Simulation summary

compound; symmetry; system; theory; remark; result
monoclinic CuAg; P2_1/m, No. 11; -; EAM (force field); doubtful; lowest optical phonon frequency at Γ (imaginary shown as negative) 78.31 1/cm
tetragonal MgWCo4Ga2; P4/mmm, No. 123; -; MACE-MPA-0 (machine-learned potential); -; lowest optical phonon frequency at Γ (imaginary shown as negative) 77.35 1/cm
tetragonal BeCdSe2; I-42d, No. 122; -; DFT (PBEsol); -; "lowest optical phonon frequency at Γ (imaginary shown as negative) 58.53 1/cm; direction-averaged optical dielectric constant 6.975; long-wavelength index of refraction (isotropic average) 2.641"
rhombohedral Ga3AlAsSb3; R3m, No. 160; -; SevenNet-l3i5 (machine-learned potential); -; lowest optical phonon frequency at Γ (imaginary shown as negative) 35.58 1/cm
monoclinic La2Fe2Al2C; C2/m, No. 12; -; MACE-MPA-0 (machine-learned potential); doubtful: it relaxed to a cell whose proportions differ from the given one's by over 8%; lowest optical phonon frequency at Γ (imaginary shown as negative) 92.76 1/cm
tetragonal Ti2FeIrCo2Al2; P-4m2, No. 115; -; SevenNet-l3i5 (machine-learned potential); -; lowest optical phonon frequency at Γ (imaginary shown as negative) 94.71 1/cm
orthorhombic C2Cl4N3P; Cmcm, No. 63; under 8 GPa; HSE06+D3(BJ); -; lowest optical phonon frequency at Γ (imaginary shown as negative) 42.76 1/cm
orthorhombic Mg2PAs3; Cmc2_1, No. 36; -; GAM; -; lowest optical phonon frequency at Γ (imaginary shown as negative) 52.75 1/cm
hexagonal TaGeSe2; P6_3/mmc, No. 194; -; HSE06 hybrid DFT; -; lowest optical phonon frequency at Γ (imaginary shown as negative) 17.60 1/cm
rhombohedral GaBPAs; R3m, No. 160; -; BEEF-vdW; -; lowest optical phonon frequency at Γ (imaginary shown as negative) 97.02 1/cm
trigonal CsGeBiCl6; P312, No. 149; -; r2SCAN meta-GGA; -; "lowest optical phonon frequency at Γ (imaginary shown as negative) -72.65 1/cm; direction-averaged optical dielectric constant 3.063; long-wavelength index of refraction (isotropic average) 1.750; birefringence n_∥ − n_⊥ relative to the optic axis -0.205"
hexagonal KScS2; P6_3/mmc, No. 194; -; SevenNet-l3i5 (machine-learned potential); -; lowest optical phonon frequency at Γ (imaginary shown as negative) 56.32 1/cm